- zincite (ZnO), Pb atom occupying a Zn lattice site, N↑ − N↓ equivalent to 1 μB at q = +1 and 0 μB at q = 0: HISS (remark: such values missed their lab check) E_rel (q = +1, from the q = 0 geometry) 0.92 eV, Huang–Rhys factor for lattice relaxation after the charge-state change 0 → +1, evaluated in charge state +1 19, effective phonon energy ħΩ in charge state +1, along the +1/0 configuration coordinate 44 meV, E_rel (q = 0, from the q = +1 geometry) 0.89 eV, Huang–Rhys factor for lattice relaxation after the charge-state change +1 → 0, evaluated in charge state 0 20, effective phonon energy ħΩ in charge state 0, along the +1/0 configuration coordinate 40 meV
- surface reaction Ti(CH₃)Cl₃_ads → Ti(CH₃)Cl₂_ads + Cl_ads on Ti₅Si₃(0001), Si/Ti termination: harmonic transition-state theory on rev-vdW-DF2 (remark: this method missed its lab check on barriers; the program warned about an electronic state; it probably has a faster way to split) decadic logarithm of the forward rate coefficient in s⁻¹ at 200 °C 11.5, decadic logarithm of the forward rate coefficient in s⁻¹ at 300 °C 11.7, decadic logarithm of the forward rate coefficient in s⁻¹ at 400 °C 11.9, log10 of the backward rate constant in site⁻¹ s⁻¹ at 300 °C and unit coverages -5.3, log₁₀ of the surface reaction probability per collision from the gas phase at 300 °C 0.0
- adsorbate-free (111) surface of CoSi₂ with Si/Co/Si as its top three atomic layers, N atom (bonded to 2 C and Ta; N-C 1.46 Å, N-Ta 2.04 Å; one of 3 alike) of intact adsorbed Ta(NMe2)5, adsorbate coverage of 0.91 per nm²: RPBE ΔSCF on r2SCAN+rVV10 geometries (remark: not checked against measurements; at best metastable, as a reacted form is lower; the hole is probably overscreened in this small cell) core-level N 1s binding-energy shift (relative to N bonded to 2 C and Ta in gaseous Ta(NMe2)5, a mean over 5 such atoms, after adding the adsorbate-free surface's work function) 0.42 eV
- polar orthorhombic ZrO₂ (space group Pca2_1) with 6.25% of the cations replaced by Mg and 12.5% by Nb, zero pressure, one Zr₂₆Nb₄Mg₂O₆₄ SQS: DFT-PBEsol (remark: not checked against measurements) isotropic aggregate bulk modulus, (KV + KR)/2 189 GPa, Hill average of the shear modulus, μH 96 GPa
- N2H4(ads) → 2 NH2(ads) on Ir(111) with 7.8 preadsorbed Cl atoms per nm², surface cell area 1.03 nm²: r2SCAN+rVV10//rev-vdW-DF2 (remark: the same calculation in rev-vdW-DF2 missed its lab check on clean surfaces' barriers; the layer rearranges into a higher form than its reference, and a lower one may exist; the search may have missed a lower arrangement of the layer; the saddle is mainly another motion than the bond's breaking) forward activation barrier from the adsorbed reactant 1.28 eV, Ea of the reverse step, with the products adsorbed apart as the reference 0.89 eV
- AlH(CH₃)₂* dissociation to Al(CH₃)₂* + H* on the Al/Ni termination of NiAl(110), Cp-precovered at 3.7 nm⁻², periodic surface cell of 1.64 square nanometres: r2SCAN+rVV10//rev-vdW-DF2 (remark: the same calculation in rev-vdW-DF2 missed its lab check on clean surfaces' barriers; an adsorbed state may be short-lived; the layer rearranges into a higher form than its reference, and a lower one may exist) Ea of the reverse step, with the products adsorbed apart as the reference 0.28 eV
- NiSi₂ [Fm-3m], F bound to the Si vacancy: DFT-r2SCAN (remark: not checked against measurements) log₁₀ cv for 50% F trapping at 100 °C (cv in vacancies per host atom) -17.2, log₁₀ cv for 50% F trapping at 400 °C (cv in vacancies per host atom) -10.0, log₁₀ cv for 50% F trapping at 800 °C (cv in vacancies per host atom) -6.7
- [RuI₂(H₂O)₄]+ in water, octahedral, spin multiplicity 2: ωB97M-V/SMD//B3LYP-D4 with no outer waters smallest Wiberg bond order among the Ru–I bonds 0.49, greatest Wiberg index W(Ru–I) 0.50, Wiberg bond index (WBI) of the Ru–water bond 0.40
- zinc-blende GaAs [F-43m], Pt on Ga's site, charge +1, spin 1, about Cs symmetry: DD-PBE0 on HSE06 geometries (remark: the ground state is unsure; sensitive to the k-mesh) summed spin population Σρ(As) 1.10 electrons, summed spin population Σρ(Ga) 0.35 electrons, summed spin population Σρ(Pt) 0.55 electrons
- NbN [P-6m2], Zn migration by the vacancy mechanism, on Nb's site, paired with a vacancy of Nb: DFT-r2SCAN (remark: this method missed its lab check) extrinsic diffusion activation energy (fixed vacancy concentration) 1.76 eV
- alpha-Al2O3 [R-3c], Os on Al's site, charge +1, spin 1, about C1 symmetry, nucleus: O with 3 Al at 1.88 to 2.07 Å and 1 Os at 2.00 Å, 2.0 Å from the atom with the most spin: DFT-HSE06 (remark: not fully relaxed) ¹⁷O isotropic hyperfine coupling constant -3.12 MHz, anisotropic ¹⁷O hyperfine coupling constant b (A∥ = a + 2b) -4.30 MHz, ¹⁷O quadrupole coupling constant -3.23 MHz, electric field gradient asymmetry parameter 0.81, ∫(ρ↑ − ρ↓) dV over the atom's Voronoi cell 0.050 electrons, net s-electron spin within the atom's projector augmented-wave sphere 0.001 electrons
- the reaction Sc(Me-amd)Cp2* → Sc(CH3NC(CH3)NCH2)Cp2* + H* on Al/Sc-terminated Al3Sc(111) precovered with 2.5 CH3CH(CH2)CH3 per nm², 2.03 nm² cell, Me-amd: N,N'-dimethylacetamidinate: rev-vdW-DF2 length of the breaking C-H bond in the transition state 1.89 Å, imaginary frequency of the transition state (magnitude, rigid slab) 605 cm⁻¹, net Bader charge of the adsorbate at the transition state -0.47 e, ZPE correction to the forward barrier -0.20 eV